DFT results

WC predicts that the point defect P_Se (next to 2 Mo and 1 W) in a sheet of WMoSe4 (1 in 24) (remark: doubtful) has an electron work function of 5.44 eV.
DFT-HSE06 gives an isolated sheet of Mo2S3Se a VBM depth below vacuum of 6.18 eV.